## Al on Ga's site with added H near the interface of amorphous Al2O3 on β-Ga2O3(-201), 0.5 Å into the β-Ga2O3 from interface 1
r2SCAN meta-GGA results
remark: one site in one model; shallow levels aren't counted
stable charge across the gap of β-Ga2O3: 1 e